Calculated properties

At the r²SCAN+U level, RbCrTiV2O8 (P-1) shows a rigidity modulus of 65 GPa and a Young modulus of 170 GPa.

According to phonons at Γ and the response to a field (r²SCAN+rVV10), Te2Se (C2) (temperature: 900, bands: hse06, carriers: electrons, doping: 19) has a static dielectric constant εs (AMSET input) of 31.1 and an effective polar phonon energy of 15 meV.